Computed values

Task: estimate the PBEsol ΔSCF on r²SCAN+rVV10 geometries result for a surface Al atom (bonded to 3 N, and to Cl of the adsorbate; level with the adsorbate-free surface's top heavy atom; one of 2 alike) beside intact adsorbed AlCl3 on pristine AlN(10-10) (coverage 1.08 per nm²) (remark: its lab check passed, but had no case like this; its calibration, in a metal, may not carry over; at best metastable, as a reacted form is lower).
Answer: aluminum 2p3/2 ionisation energy referred to the adsorbate-free surface's vacuum level after calibration against a single measured line 77.95 eV

Task: estimate the harmonic transition-state theory on RPBE//rev-vdW-DF2 result for the reaction SiI3CH2CHCH2* → SiI2CH2CHCH2* + I* on Si-terminated MnP-type RhSi(011) (axes b < a < c).
Answer: log10 kf(200 °C) in s⁻¹ 0.2, log10 kf(300 °C) in s⁻¹ 2.4, log10 kf(400 °C) in s⁻¹ 4.0, log10 of the site-normalized backward rate constant in s⁻¹ at unit coverages, 300 °C -6.8 and log10 of the reactive sticking coefficient at 300 °C -17.9

Task: estimate the HSE06 (relaxed in HSE06) result for Cl on O's site in amorphous In-Ga-Zn oxide (In:Ga:Zn = 10:1:1) (at an O site originally bonded to In at 2.15 Å, In at 2.15 Å, In at 2.21 Å, In at 2.21 Å, Fermi level at the conduction band minimum, against ½Cl2 and ½O2) (remark: a learned potential made the glass; not checked against measurements; one site in one model).
Answer: E_f (q = +1) 2.71 eV

Q: What does DFT (r2SCAN) give for interstitial H in Ti [P63/mmc] (most stable site, H next to 6 Ti)?
A: The Bader charge on H is -0.75 e and the volume of the H atom's Bader basin is 5.7 Å3.